{"compound": "regular Si-O bond near the interface of SiO2 on Si(001)", "system": "0.7 Å into the amorphous SiO2 from interface 1, total charge 0, reaction: among the atoms of Si-O + H2, a step that breaks H-H and forms Si-H and O-H", "method": "HISS", "remark": "one path at one site in one model; a more direct path may be much lower; not checked against measurements", "E_a,fwd [eV]": 2.40, "reverse barrier [eV]": 0.67}
{"compound": "Si dangling bond with two Ge back bonds and one Si back bond near the interface between a HfO₂/SiO₂ stack and Si₀.₇₅Ge₀.₂₅(001) strained to the Si lattice constant", "system": "0.6 Å into the Si0.75Ge0.25 from interface 4, the lower (001) face of Si0.75Ge0.25 against SiO2, total charge 0, reaction: Si-F + H2O → Si-OH + HF", "method": "DFT (r2SCAN)", "remark": "one path at one site in one model; not checked against measurements", "E_a,fwd [eV]": 1.60, "reverse barrier [eV]": 1.33, "reaction energy (negative = exothermic) [eV]": 0.27}
{"compound": "regular In–O bond near the a-SiO₂/a-InGaZnO₄ interface (model 2)", "system": "0.4 Å into the amorphous SiO2 from interface 1, total charge 0, reaction: In-O + NH3 → In-NH2 + H-O", "method": "hybrid DFT (HSE06)", "remark": "one path at one site in one model; the bonds that change differ from those named; may include a change elsewhere in the stack; not checked against measurements", "E_a,fwd [eV]": 2.96, "reverse barrier [eV]": 0.15, "reaction energy (negative = exothermic) [eV]": 2.81}
{"compound": "a Si dangling bond (backed by three C) near the interface of SiO2 on the polar faces of 4H-SiC", "system": "0.8 Å into the 4H-SiC from interface 1, the Si face, (0001), of 4H-SiC against SiO2, total charge 0, reaction: Si• + H2 → Si-H + H", "method": "hybrid DFT (HSE06)", "remark": "one path at one site in one model; the released atom ends up bonded, not free; this method missed its lab check", "E_a,fwd [eV]": 0.92, "reverse barrier [eV]": 2.06, "reaction energy (negative = exothermic) [eV]": -1.15}
{"compound": "regular O atom near the a-Al₂O₃/a-InGaZn₄O₇ interface", "system": "0.2 Å into the amorphous Al2O3 from interface 1, total charge +1, reaction: O-H → H on another O, sought towards the channel's middle", "method": "hybrid DFT (HSE06)", "remark": "one path at one site in one model; the reactants have a lower arrangement; not checked against measurements", "E_a,fwd [eV]": 0.95, "reaction energy (negative = exothermic) [eV]": -0.33}
{"compound": "Si dangling bond with two N and one O back bonds near the Si(001)/Si₄O₅N₂ interface", "system": "1.9 Å into the amorphous Si4O5N2 from interface 1, total charge 0, reaction: Si-H → bare Si + H on a nearby anion", "method": "hybrid DFT (HSE06)", "remark": "one path at one site in one model; not checked against measurements", "E_a,fwd [eV]": 3.39, "reverse barrier [eV]": 0.68, "reaction energy (negative = exothermic) [eV]": 2.71}
{"compound": "dangling bond on a silicon atom with two Si and one O nearest neighbors, in the vicinity of the interface of the Si(001)/SiO₂/HfO₂ stack", "system": "0.5 Å into the Si from interface 4, the lower (001) face of Si against SiO2, total charge 0, reaction: Si-H → bare Si + H on a nearby anion", "method": "RPBE", "remark": "one path at one site in one model; no saddle lies above both ends; the same calculation in HSE06 missed its lab check", "E_a,fwd [eV]": 2.34}
{"compound": "near-interface O vacancy in a-Al₂O₃/β-Ga₂O₃(-201)", "system": "1.1 Å into the amorphous Al2O3 from interface 1, total charge +1, reaction: H in the O vacancy → the vacancy + H on a nearby anion", "method": "HISS", "remark": "one path at one site in one model; not checked against measurements", "E_a,fwd [eV]": 2.38}